PET-OMat-S (machine-learned potential) run on FePdSc4 (space group P4/mmm, no. 123) finished: second-order elastic constant C44 = 33.58 GPa, isotropic Poisson ratio (VRH) = 0.303, polycrystalline longitudinal sound velocity = 4.754 km s⁻¹, transverse wave speed cT in a polycrystalline solid = 2.526 km s⁻¹, θD from the mean sound velocity = 310.6 K